Simulation summary

r²SCAN run on PdTi6Sb (Pm-3), (110) face, outermost layer half a plane of PdSb, subsurface 2 Ti finished: mean E_surf = 1.92 J m⁻², isotropic part of the mean tensile surface stress = 1.9 N/m